Calculated properties

When BaSrMg2Rh (space group No. 59) is calculated with DFT (r2SCAN), the ρ_calc is 3.73 g/cm3, the E_hull (compound itself excluded from the hull) is 5 meV/atom, the cohesive energy is 2.80 eV/atom and the N(EF) is 0.66 per eV per atom.
We ran DFT (r2SCAN) on RaBa3 (space group Pm-3m) and found that its ρ_calc is 3.85 g/cm3, its cohesive energy is 1.86 eV/atom and its N(EF) is 1.14 per eV per atom.
We ran DFT (r2SCAN) on AuGa8 (space group No. 139) and found that its ρ_calc is 7.92 g/cm3, its cohesive energy is 2.81 eV/atom and its N(EF) is 0.344 per eV per atom.
When CaLaAlO4 (space group I4mm) is calculated with DFT (r2SCAN), the ρ_calc is 5.31 g/cm3 and the E_hull (compound itself excluded from the hull) is 29 meV/atom.
When ZrGa2 (space group No. 227) is calculated with DFT (PBE), the ρ_calc is 7.35 g/cm3, the E_hull (compound itself excluded from the hull) is 90 meV/atom, the cohesive energy is 4.29 eV/atom and the N(EF) is 0.19 per eV per atom.
When Sr(IO3)2 (space group No. 147) is calculated with r2SCAN+rVV10, the ρ_calc is 5.07 g/cm3, the E_hull (compound itself excluded from the hull) is 45 meV/atom and the cohesive energy is 3.59 eV/atom. Experimentally, Sr(IO3)2 (P-1) has a density of 5.045 g/cm³ (288 K).
When PdGeS (space group No. 146) is calculated with DFT (r2SCAN), the ρ_calc is 6.77 g/cm3, the E_hull (compound itself excluded from the hull) is 7 meV/atom and the cohesive energy is 4.13 eV/atom.
When α-TiNI (space group Pmmn) is calculated with rev-vdW-DF2, the ρ_calc is 5.01 g/cm3, the E_hull (compound itself excluded from the hull) is 23 meV/atom and the N(EF) is 0.02 per eV per atom.
When Na2BaUOS4 (space group No. 6) is calculated with DFT (r2SCAN), the ρ_calc is 4.46 g/cm3, the E_hull (compound itself excluded from the hull) is 143 meV/atom and the cohesive energy is 4.57 eV/atom.
We ran DFT (r2SCAN) on CaIn2Sn (space group No. 123) and found that its ρ_calc is 6.18 g/cm3, its E_hull (compound itself excluded from the hull) is 42 meV/atom and its N(EF) is 0.48 per eV per atom.
When Hg5As2Br4 (space group No. 82) is calculated with r2SCAN+rVV10, the ρ_calc is 6.79 g/cm3 and the cohesive energy is 1.76 eV/atom.
When KPd3B (space group No. 191) is calculated with DFT (r2SCAN), the ρ_calc is 7.73 g/cm3, the E_hull (compound itself excluded from the hull) is -15 meV/atom, the cohesive energy is 4.10 eV/atom and the N(EF) is 0.19 per eV per atom.
We ran DFT (r2SCAN) on Hf4CuGe (space group No. 97) and found that its ρ_calc is 12.45 g/cm3, its E_hull (compound itself excluded from the hull) is 46 meV/atom, its cohesive energy is 5.93 eV/atom and its N(EF) is 1.07 per eV per atom.
When CuTh5PO9 (space group No. 164) is calculated with DFT (r2SCAN), the ρ_calc is 9.56 g/cm3, the E_hull (compound itself excluded from the hull) is 27 meV/atom and the cohesive energy is 7.57 eV/atom.
When Ti5Rh4Cd7 (space group No. 123) is calculated with DFT (r2SCAN), the ρ_calc is 8.42 g/cm3, the E_hull (compound itself excluded from the hull) is 40 meV/atom, the cohesive energy is 3.68 eV/atom and the N(EF) is 0.52 per eV per atom.
When AgCN (space group R3m) is calculated with DFT (r2SCAN), the ρ_calc is 4.07 g/cm3, the E_hull (compound itself excluded from the hull) is 475 meV/atom and the cohesive energy is 4.62 eV/atom. When it is measured, the density is 3.95 g/cm³ (given as specific gravity).